VPt (P4/nmm, No. 129); MS2; calculated E_gap 0.00 eV
MgZn3Se4 (P-43m, No. 215); GW (G₀W₀@r²SCAN); calculated E_gap 3.04 eV
La2Zn3Si (Fmmm, No. 69); HSE06; calculated E_gap 0.00 eV
PbFI, 2D sheet, +2% in-plane uniaxial strain perpendicular to the shortest lattice vector, other dimensions fixed; rMS-RPBEl; calculated E_gap 2.60 eV